Simulation summary

zincblende gallium antimonide, nitrogen incorporated on the antimony sublattice (NSb)
functional: HSE06
distance from the N atom to its nearest neighbour, Ga (charge 0): 2.12 Å
displacement of the N atom from the lattice site (charge 0): 0.01 Å
distance from the N atom to its nearest neighbour, Ga (charge -1): 2.08 Å
displacement of the N atom from the lattice site (charge -1): 0.02 Å